Simulation summary

## Sc3 Sn1 (P6_3/mmc, hexagonal), using the Ti3Sn cell parameters
DFT (PBEsol) results
remark: without LO-TO splitting
highest optical phonon frequency at Γ: 319 cm^-1